Calculated properties

- EuRh<sub>6</sub>Si<sub>4</sub> (P-6m2): PBE+U magnetic moment 0.63 μB/atom
- Mg5Zn3Se6Te2 (P1), P1 order with 58% unlike pairs: PBEsol (remark: doubtful: it includes the strain energy of another functional's geometry) formation energy -0.90 eV/atom
- gamma′-Fe<sub>3</sub>NiN, +0.75% uniaxial deformation along [110]: PBEsol volume 10.4 Å³/atom
- MnCoPt<sub>4</sub>Al<sub>2</sub> (R-3m): LDA magnetic moment 0.70 μB/atom
- Ge2Ga2Te5 (P-3m1), -1% biaxial strain in the (0001) plane: rev-vdW-DF2 lattice constant a 4.080 Å, lattice constant c 16.77 Å, density 6.335 g/cm³, mean distance to the nearest neighbour 2.830 Å, shortest distance from Ga to its first shell of neighbours 2.734 Å, longest distance from Ga to its first shell of neighbours 3.082 Å
- MoNbSi<sub>2</sub> (R-3m): r²SCAN formation energy 0.03 eV/atom
- SrZrAl<sub>8</sub> (C2/m): PET-OMat-S (machine-learned potential) lowest optical phonon at the zone centre (negative if imaginary) 44.21 cm⁻¹
- GaAl<sub>5</sub>P<sub>5</sub>N (Cm): GFN1-xTB (tight binding) shear modulus (Hill average) 37.40 GPa, Young's modulus (Hill average) 95.43 GPa
- La<sub>2</sub>LuTaO<sub>7</sub> (Cmmm): PBE lattice constant a 7.497 Å, lattice constant b 11.03 Å, lattice constant c 3.914 Å, density 7.650 g/cm³, mean distance to the nearest neighbour 2.159 Å
- CdSiAs<sub>2</sub> (cadmium silicon arsenide) (I-42d), keeping the ZnSiAs<sub>2</sub> lattice: PBE+D2 hole mass (harmonic mean over directions) 0.163 m_e
- Co<sub>2</sub>In (P6<sub>3</sub>/mmc), under 16 GPa pressure: PBEsol volume 12.3 Å³/atom
- MoFe<sub>2</sub>Al (Fm-3m): PBEsol (remark: not the ground state) density of states within about 0.2 eV of the Fermi level 0.926 states/eV per atom, mean Fermi velocity 1.853 10⁵ m/s, spin polarisation near the Fermi level 80.73 %, largest spin moment on one atom 0.444 μB
- HfV<sub>5</sub>N<sub>6</sub> (P-6m2): PET-OMat-S (machine-learned potential) formation energy -1.14 eV/atom
- Cd2SeTe (R3m), -3% biaxial strain in the (0001) plane: PBE volume 31.8 Å³/atom
- SnGe3Si2N8 (Pm), -1.5% uniaxial strain along [100]: MACE-MPA-0 (machine-learned potential) energy relative to the unstrained cell 1.511 meV/atom, uniaxial stress, positive in tension -2.578 GPa
- YNbN<sub>2</sub>S (P-6m2), +1% [0001] uniaxial strain, lateral dimensions fixed: PBEsol (remark: doubtful: the gap is so narrow that the bands may be crossed or inverted) theoretical smallest direct gap 0.379 eV